When Co3ScO6 (C2/m) is calculated with r2SCAN, the shear modulus is 105 GPa and the Young's modulus is 262 GPa.

We ran r2SCAN on KHfTe2 (R-3m) and found that its shear modulus is 23 GPa and its Young's modulus is 58 GPa.

We ran r2SCAN+rVV10 on GaAl2As3 (P63mc) and found that its shear modulus is 45 GPa and its Young's modulus is 113 GPa.

When SiTe2 (P21/c) is calculated with r2SCAN, the shear modulus is 9 GPa and the Young's modulus is 23 GPa.

When Cs4Hg3ZnIn2Al2Te12 (C2/c) is calculated with r2SCAN, the shear modulus is 9 GPa and the Young's modulus is 24 GPa.

We ran r2SCAN on MnAg7 (Fm-3m) and found that its shear modulus is 30 GPa and its Young's modulus is 81 GPa.

When Zn4Be3Si3O13 (P-43n) is calculated with r2SCAN, the shear modulus is 63 GPa and the Young's modulus is 165 GPa.

When Pr2IBrCl4 (Pm) is calculated with r2SCAN+rVV10, the shear modulus is 20 GPa and the Young's modulus is 50 GPa.

We ran r2SCAN on SnTa2O6 (C2/c) and found that its shear modulus is 71 GPa and its Young's modulus is 180 GPa.

When Be3GeS5 (C2221) is calculated with r2SCAN, the shear modulus is 53 GPa and the Young's modulus is 127 GPa.

When Sc7Ti4N12 (P-1) is calculated with r2SCAN, the shear modulus is 155 GPa and the Young's modulus is 374 GPa.

We ran r2SCAN on ScNb5C6 (P4/mmm) and found that its shear modulus is 207 GPa and its Young's modulus is 500 GPa.

When Mg2ZnSe6 (P21/c) is calculated with r2SCAN+rVV10, the shear modulus is 32 GPa and the Young's modulus is 82 GPa.

When Tb4CuAl12 (Im-3m) is calculated with r2SCAN, the shear modulus is 64 GPa and the Young's modulus is 152 GPa.

When Hf2ZnSi2As2 (P-4m2) is calculated with PBEsol, the shear modulus is 71 GPa and the Young's modulus is 178 GPa.

When Fe2VAl (P4/mmm) is calculated with r2SCAN, the shear modulus is 152 GPa and the Young's modulus is 360 GPa.